Calculated properties

Crystal; Case; Theory; Result
Hf0.5Zr0.5O2:Sc (Pca2₁, 6.25% cation-site substitution, 1.56% of O sites vacant for charge balance); zero external stress, random alloy modelled by one Hf15Zr15Sc2O63 SQS; r2SCAN+rVV10; "cell volume per cation 33.50 Å3; avg. polar displacement of anions vs. ideal fluorite lattice sites 0.272 angstrom"
Hf0.5Zr0.5O2:La (Pca2₁, 6.25% cation-site substitution, 1.56% of O sites vacant for charge balance); (001) layer under equibiaxial strain of +2%, one Hf15Zr15La2O63 special quasi-random cell, domain-wall-free switching through Pbcm with oxygen displaced across the cation layers; r2SCAN+rVV10; "volume per cation at the transition state 34.15 Å3; calculated band-gap energy (at the transition state) 3.73 eV"